{"formula": "NaUTiS4", "sg": "Imma", "xc": "hybrid DFT (HSE06)", "theoretical smallest direct gap [eV]": 1.70}
{"formula": "C₁₂H₁₂CdO₆", "sg": "C222₁, #20", "xc": "r2SCAN+rVV10", "theoretical smallest direct gap [eV]": 2.75}
{"formula": "sodium thiocarbonate (Na₂CS₃)", "sg": "C2/c, #15", "xc": "hybrid DFT (HSE06)", "theoretical smallest direct gap [eV]": 2.64, "theoretical SOC-corrected band gap [eV]": 2.21}
{"formula": "C2H7N4NaO2", "sg": "Pnma", "xc": "r2SCAN+rVV10", "theoretical smallest direct gap [eV]": 5.31}
{"formula": "Na₃Ti₂VTe₆", "sg": "C2/m, #12", "xc": "r2SCAN+rVV10", "theoretical smallest direct gap [eV]": 0.27, "theoretical SOC-corrected band gap [eV]": 0.06}
{"formula": "Ga₃AsSe₃", "sg": "Cm, #8", "xc": "r2SCAN+rVV10", "theoretical smallest direct gap [eV]": 0.85, "experimental value": "Ga2.25As0.75Se2.25 (alloy, sphalerite, F-43m): band gap 1.7 eV (conductivity and Hall vs temperature)"}
{"formula": "Na3NpCl6", "sg": "R-3", "xc": "hybrid DFT (HSE06)", "theoretical smallest direct gap [eV]": 3.85}
{"formula": "La₂OS₂", "sg": "Cmc2₁, #36", "xc": "hybrid DFT (HSE06)", "theoretical smallest direct gap [eV]": 3.17, "theoretical SOC-corrected band gap [eV]": 3.06}
{"formula": "Rb₂IrF₆", "sg": "P-3m1, #164", "xc": "hybrid DFT (HSE06)", "theoretical smallest direct gap [eV]": 2.21}
{"formula": "tetrapotassium decachloro-μ-oxodiruthenate (K₄Ru₂OCl₁₀)", "sg": "I4/mmm, #139", "xc": "hybrid DFT (HSE06)", "theoretical smallest direct gap [eV]": 1.57, "theoretical SOC-corrected band gap [eV]": 1.52}
{"formula": "LuCmSe₃", "sg": "Cmcm, #63", "xc": "r2SCAN+rVV10", "theoretical smallest direct gap [eV]": 0.80}
{"formula": "K2Cu2TiTe4", "sg": "C222", "xc": "hybrid DFT (HSE06)", "theoretical smallest direct gap [eV]": 1.60, "theoretical SOC-corrected band gap [eV]": 1.35, "theoretical direct band gap with SOC [eV]": 1.59}